DFT results

r2SCAN meta-GGA run on rhombohedral LuGaF6 (R-3) finished: K = 14 GPa, shear modulus μ = 27 GPa, tensile modulus = 49 GPa
r2SCAN meta-GGA run on orthorhombic LiMg2Pt3Sb3 (Imm2) finished: K = 101 GPa, shear modulus μ = 34 GPa, tensile modulus = 92 GPa
r2SCAN meta-GGA run on orthorhombic LiCaN (Pnma) finished: K = 75 GPa, shear modulus μ = 43 GPa, tensile modulus = 109 GPa
r2SCAN meta-GGA run on RbB2F7 (P1) finished: K = 11 GPa, shear modulus μ = 6 GPa, tensile modulus = 16 GPa
r2SCAN meta-GGA run on hexagonal LiNbTe2 (P6_3/mmc) finished: K = 53 GPa, shear modulus μ = 35 GPa, tensile modulus = 86 GPa
r²SCAN+rVV10 run on K2Sn2O3 (I213) finished: K = 30 GPa, shear modulus μ = 21 GPa, tensile modulus = 50 GPa
r2SCAN meta-GGA run on triclinic yttrium metaborate (P1) finished: K = 61 GPa, shear modulus μ = 29 GPa, tensile modulus = 74 GPa
r2SCAN meta-GGA run on cubic TaRe (Pm-3m) finished: K = 299 GPa, shear modulus μ = 160 GPa, tensile modulus = 407 GPa
r2SCAN meta-GGA run on tetragonal potassium perrhenate (I4_1/a) finished: K = 25 GPa, shear modulus μ = 14 GPa, tensile modulus = 35 GPa; vs experiment: bulk modulus = 18 GPa
r²SCAN+rVV10 run on monoclinic Ti2WS8 (Pm) finished: K = 46 GPa, shear modulus μ = 23 GPa, tensile modulus = 60 GPa
r2SCAN meta-GGA run on YNi2Si2 (I4/mmm) finished: K = 140 GPa, shear modulus μ = 61 GPa, tensile modulus = 161 GPa